compound, space group, functional, result
Mg2ZnIn2Se6, P1, LDA+U, hole mass (harmonic mean over directions) 0.370 m_e
ordered Be2Ge0.5Sn0.5, "R-3m, no. 166", PET-OMAD-S (machine-learned potential), lowest optical phonon at the zone centre (negative if imaginary) -93.88 cm⁻¹
MoSi2Ti5, "P-4m2, no. 115", DFT-r2SCAN, density 5.348 g/cm³; mean distance to the nearest neighbour 2.535 Å; lattice constant a 4.949 Å; lattice constant c 4.961 Å; mean distance from the Ti site to its 14 nearest neighbours 2.880 Å
CuCdZn5Se7, R3m, DFT-PBEsol, formation energy -0.55 eV/atom